Simulation summary

Formula & Case & Method & IP [eV] \\
\hline
PtSnS4 & isolated sheet & TPSS & 6.15 \\